Calculations on hexagonal CuLa3SiSe7 (P6_3) with AM05 (remark: doubtful: it includes the strain energy of another functional's geometry) yield a formation energy from the elements of -1.44 eV atom⁻¹.
With HSE06, we obtain for tetragonal Pd3VTi4 (P4/mmm) (remark: doubtful: it includes the strain energy of another functional's geometry) a formation energy from the elements of -0.43 eV atom⁻¹.
With PBEsol, we obtain for Ta2WMoC4 (P3m1) a formation energy from the elements of -0.24 eV atom⁻¹.
With r²SCAN, we obtain for NiSiSe (Pca21) a formation energy from the elements of -0.33 eV atom⁻¹.